Computed values

Co (P63/mmc), cleavage through a sheet of interstitial O in the (0001) plane, 4.78 O per nm² or 1 per 4 primitive cells of the plane, neutral cell, cut between atomic planes 1.98 Å apart by DFT-PBEsol => maximum atomic moment m_max in the large-separation limit of rigid cleavage 1.85 μ_B